DFT results

crystal & functional & remark & result \\
\hline
Ge/Hg$_{0.4375}$Zn$_{0.4375}$Cd$_{0.125}$S interface, coherently strained to (110)-oriented Ge & HSE06 + SOC & - & hole barrier from the first layer into the second 1.425 eV; calculated first layer's gap 0.716 eV; calculated second layer's gap 1.630 eV \\
film of orthorhombic CrB (010) on tetragonal TeO$_{2}$ (101) & r2SCAN+rVV10 with HSE06 band edges & this method failed a lab check: a barrier's change between two metals on one substrate & electron barrier 1.64 eV; hole barrier 2.49 eV \\
VPt/H-terminated diamond (100) contact & r2SCAN with HSE06 band edges & this method failed its lab check & electron barrier 4.90 eV; hole barrier 0.40 eV \\
PtTe$_{2}$/GeS monolayer & r2SCAN+rVV10 with HSE06 band edges & this method failed a lab check: a barrier's change between two contacts, against spectra & electron barrier 1.158 eV; hole barrier 1.241 eV \\
film of cubic Mo (110) on monoclinic Ta$_{2}$O$_{5}$ (110) & r2SCAN+rVV10 with HSE06 band edges & this method failed a lab check: a barrier's change between two metals on one substrate & electron barrier 0.71 eV; hole barrier 3.97 eV \\
Fddd TiSi2(111) on C2/m Al2O3(100) & r2SCAN+rVV10 & - & shortest distance across 2.80 Å; interface dipole 0.33 eV \\
a-Hf$_{0.8}$Be$_{0.2}$O$_{1.1}$N$_{0.47}$ in contact with Si & dielectric-dependent PBE0 & a learned potential made the glass; this method failed its lab check & calculated insulator gap 4.296 eV \\
Si$_{0.03125}$Ge$_{0.96875}$/Al$_{0.1875}$Ga$_{0.8125}$As$_{0.5}$P$_{0.375}$Sb$_{0.125}$ interface, coherently strained to (110)-oriented GaAs & HSE06 + SOC & - & hole barrier from the first layer into the second 0.651 eV; calculated first layer's gap 0.720 eV; calculated second layer's gap 1.662 eV \\
a-Y$_{0.8}$Ti$_{0.2}$O$_{1.6}$ in contact with InAlAs$_{2}$ & r2SCAN with hybrid band edges & a learned potential made the glass; this method failed its lab check & electron barrier 1.624 eV; hole barrier 2.523 eV \\
cubic CdSe (110)/cubic InAs (110) heterojunction, coincidence cell 2 & r2SCAN+rVV10 & this method missed its lab check & valence offset (film less substrate) -0.78 eV; conduction offset (film less substrate) 0.11 eV \\
Mo (110)/Mo$_{2}$C (110) interface & r2SCAN+rVV10 & - & work of separation 4.59 J/m²; work of adhesion (at most twice the metal's surface energy) 4.59 J/m²; contact angle 69 degrees; spacing 1.93 Å \\
a-In$_{0.5}$Ta$_{0.5}$O$_{1.71}$N$_{0.19}$ in contact with 4H-SiC & r2SCAN with hybrid band edges & a learned potential made the glass; this method failed a lab check: barrier for electrons & electron barrier -0.691 eV \\
Zr$_{2}$Ga/4H-SiC (000-1) contact & r2SCAN with HSE06 band edges & this method failed its lab check & electron barrier 1.51 eV; hole barrier 1.63 eV \\
trigonal CaZn$_{2}$P$_{2}$ (0001) on monoclinic MgWO$_{4}$ (010) & r2SCAN+rVV10 & - & work of separation 0.51 J/m²; shortest distance across 2.22 Å; interface dipole 0.87 eV \\
C2/c Y2SiO5(11-1) on P41212 TeO2(100) & r2SCAN+rVV10 & - & work of separation 1.02 J/m²; shortest distance across 2.06 Å; interface dipole 0.14 eV \\
cubic RbCaF$_{3}$ (110)/rhombohedral LaAlO$_{3}$ (10-14) heterojunction & r2SCAN+rVV10 with HSE06 band edges & - & valence offset (film less substrate) -3.03 eV; conduction offset (film less substrate) 0.45 eV \\